First-principles data

formula; space group; system; theory; remark; hole effective mass mh* harmonically averaged over directions [m0]
orthorhombic ordered Zr0.25Ti0.75O2; C222, #21; -1% uniaxial strain parallel to [001]; PBE; doubtful; 2.652
monoclinic KH2PO3Te; Cm, #8; -1.2% uniaxial strain parallel to [010]; SCAN; doubtful; 1.732
trigonal Ga2InN3; P3m1, #156; -; GLLB-SC; -; 0.378
orthorhombic ZnMgSiO4; I2_12_12_1, #24; under +1.5% shear between [010] and [100]; PBEsol+D3; doubtful; 3.247